Computed values

crystal & system & method & remark & result \\
\hline
Mo(321) with adsorbed BF$_2$ & - & RPBE//rev-vdW-DF2 & the same calculation in rev-vdW-DF2 missed its lab check & reaction energy to form it from the gases HF, BH$_3$ and H$_2$ -2.77 eV \\
Ru(dmpd) adsorbed on Ru(10-15) & dmpd: 2,4-dimethylpentadienyl & optB88-vdW//rev-vdW-DF2 & the same calculation in rev-vdW-DF2 missed its lab check & formation energy (reference species: Ru(s), CH$_4$(g), H$_2$(g)) 3.84 eV \\
O_i in a melt-quenched a-InGaZnO$_4$ model, dT/dt = -270 K/ps during the quench & at a site where it rests at charge 0 as a peroxide ion, with O bonded to Ga at 2.05 Å, and O bonded to Zn at 1.98 Å, In at 2.28 Å, In at 2.29 Å, Fermi level at the conduction band minimum, against ½O2 & HSE & a learned potential made the glass; not checked against measurements, and a related check on crystals missed; one site in one model; includes a lasting rearrangement of the glass & ΔE$_f$ (charge -2) -1.06 eV \\
atomic N coadsorbed with 7.8 preadsorbed CH per nm² on Ir(111) & 1.03 nm² cell & r2SCAN+rVV10//rev-vdW-DF2 & the same calculation in rev-vdW-DF2 missed its lab check on clean surfaces & energy of formation from NH$_3$(g) and H$_2$(g) 1.30 eV; change in adsorbate binding energy from the clean surface (positive = weakened, negative = strengthened) 0.78 eV \\
atomic Ir adsorbed on Al/Ir-terminated IrAl(110) & - & r2SCAN+rVV10//rev-vdW-DF2 & the same calculation in rev-vdW-DF2 missed its lab check & formation energy, Ir(s) reference 1.82 eV \\
O vacancy near the interface of orthorhombic Hf$_{0.5}$Zr$_{0.5}$O$_2$(100) on amorphous SiO$_2$ & 1.8 Å into the orthorhombic Hf0.5Zr0.5O2 from interface 2, at a site bonded to 1 Hf + 2 Zr, Fermi level at the VBM of orthorhombic Hf0.5Zr0.5O2, against O2 molecules & HSE & one site in one model; not converged with the cell's size; not checked against measurements & ΔE$_f$, charge state +2 -1.41 eV \\
RhCl(PF3)* on Rh(211) & - & RPBE//rev-vdW-DF2 & the same calculation in rev-vdW-DF2 missed its lab check; some starts fell apart, so it may be short-lived & ΔE$_f$ (vs. Rh(s), HCl(g), HF(g), PH$_3$(g), H$_2$(g)) -2.85 eV \\
CH$_3$C adsorbed on the Hf/N-terminated HfN(100) surface & - & r2SCAN+rVV10//rev-vdW-DF2 & the same calculation in rev-vdW-DF2 missed its lab check; the program warned about an electronic state & energy of formation from CH$_4$(g) and H$_2$(g) 2.80 eV \\